DFT results

[r²SCAN+rVV10] OH-terminated amorphous SiO2 (4.1 OH nm⁻²), reaction O-[C4H12NSi]* + Hf(MeCp)2Me(OMe) → O-Hf(MeCp)2(OMe)* + [C4H12NSi]Me (Hf(MeCp)2Me(OMe) = methoxo(methyl)bis(methylcyclopentadienyl)hafnium) at a full inhibitor layer of bis(dimethylamino)dimethylsilane (bound by SiMe2(NMe2)2 + H* → SiC4H12N* + C2H7N; 2.1 per nm²), A = 1.45 nm² per cell (remark: not checked against measurements; a higher saddle may lie on the way; an unconfirmed saddle; one patch of a glass that a learned potential made; the slab has a lower form): ΔE‡ relative to the separated reactants = 1.91 eV, E_a from the adsorbed state = 2.82 eV